Q: What does r²SCAN give for Mo(Ti) in Hf2TiInN [P4/mmm] (1 out of 6)?
A: The ΔE_sub is 1.17 eV.

Q: What does GGA-PBEsol give for Ta(In) in chalcopyrite AgInS2 [I-42d] (1 out of 8) (remark: doubtful: the moment doesn't fit the electron count, so bands are partly filled on this k-mesh)?
A: The M_tot per cell is 1.179 Bohr magnetons and the largest on-site spin moment is 0.495 Bohr magnetons.